DFT results

Formula	Space group	System	Functional	Remark	Softest optical mode frequency at q = 0 (negative if unstable) [cm-1]
BPd₃Sr	Imma	-	HSE06	-	48.82
Ta3Mo5	P4/mmm	-	HSE06	-	60.51
CsF₃Ta	P6₃/mmc	-	PET-MAD-S 1.6 (machine-learned potential)	-	-59.67
Al₃Cd₂VZn	C2/m	-	PBEsol	-	28.22
Ca₃In₃O₁₄Si₂Ta	P321	-	MACE-MPA-0 (machine-learned potential)	-	-84.17
monoclinic CdO₃Si	-	+2% uniaxial strain parallel to [010]	r²SCAN	-	40.36
ordered AlAs₀.₄Sb₀.₆	R3m	-	PET-MAD-S 1.6 (machine-learned potential)	-	40.82
C₆H₆AlIO₂	P1̄	-	rVV10	-	42.41
Cl₆Hf₂K	P3̄1m	-	LDA	-	-103.7
Sc2CuAl3	P3m1	-	PBEsol	-	79.08
CuGaHg₂S₄	I4̄2m	-	r²SCAN	-	37.34
Ge₂LaPtSi	I4mm	-	PBEsol	-	89.68
TiSnSe2Te2	P2/m	-	r²SCAN+D3(BJ)	-	39.33
F₆NiV	R3̄	-	CHGNet 0.3.0 (machine-learned potential)	not the ground state	74.03
C₂Cr₃N₂Ti	C2/m	-	PET-OMat-S (machine-learned potential)	-	185.6
Rh4Ni	R-3m	-	PBEsol	-	82.61
B₂FeIrY	I4̄m2	-	MACE-MPA-0 (machine-learned potential)	-	116.0
S	I4/mmm	under 2 GPa pressure	HSE06+D3(BJ)	-	207.4
α-Ta2C	P-3m1	-	rev-vdW-DF2	-	125.8
Cs2UO2Br4	C2/m	-	BEEF-vdW	-	28.44
Cu₄Ni₃Ru	P4̄m2	-	PET-OMat-S (machine-learned potential)	-	121.8
AgRuW₂	P4/mmm	-	PET-OMat-S (machine-learned potential)	-	81.87
AgBSe₂	I4̄2d	-	r²SCAN	-	26.98
PdCo3B2	Fmm2	-	PET-OMat-S (machine-learned potential)	-	-60.71
TiAg6Al6	Immm	-	PET-OMat-S (machine-learned potential)	-	-51.85
Co₄GeMn₂Si	P4/mmm	-	MACE-MPA-0 (machine-learned potential)	-	137.4
Fe2Co5Ni3	P3m1	-	PET-OMat-S (machine-learned potential)	-	37.12
CO₂	P4₂/mnm	under 6 GPa pressure	r²SCAN+D3(BJ)	-	159.6
C₃₀H₃₂N₂O₂	P1̄	under 1 GPa pressure	PET-MAD-S 1.6+D3(BJ) (machine-learned potential)	-	47.80
CuK₂	P6/mmm	-	MACE-MPA-0 (machine-learned potential)	-	-54.33
Ir₃MoPt₂	C2/m	-	MACE-MPA-0 (machine-learned potential)	-	70.99
Bi₄LiO₁₄Ta₃	C2/c	-	MACE-MPA-0 (machine-learned potential)	-	40.27